We ran r2SCAN on orthorhombic PrScO3 (remark: 4f moments left out) and found that its net spin moment is 0.00 μB per atom.

We ran r²SCAN+rVV10 on CsTi28B32O8N8 in P3m1 and found that its net spin moment is 0.00 μB per atom.